At the r2SCAN level, CdSiBr₆ [R3̄] shows a volumetric mass density of 4.713 g/cc, a ⟨dNN⟩ of 2.471 Å, a unit-cell parameter a of 6.528 Å, a unit-cell parameter c of 17.75 Å and an average first-shell bond length around the Br site of 2.421 Å.